We ran DD-RSH-CAM on a substitutional Rh impurity at the Hf site in baddeleyite-type hafnium oxide (remark: this charge state isn't settled) and found that its distance from the Rh atom to its nearest neighbour, O (charge -5) is 1.93 Å and its displacement of the Rh atom from the lattice site (charge -5) is 1.34 Å.